With ωB97M-V/SMD//B3LYP-D4, we obtain for the intermediate in the aqueous oxidation of the Ge-Ge bond of Ge(GeH3)(OH)2-GeH3 (a cluster model of germanium) by peracetic acid (3 further explicit waters, etchant at 1 mol/L, multistep oxidation; at this point: adduct) an intrinsic atomic orbital charge on the leaving Ge of 0.29 e.